r2SCAN+rVV10 gives a film of Cd (0001) on Sr-terminated SrHfO3 (101) an interfacial separation of 2.86 Å. r2SCAN+rVV10 predicts that a film of Pd (001) on ScPO4 (100) has an interfacial separation of 1.97 Å.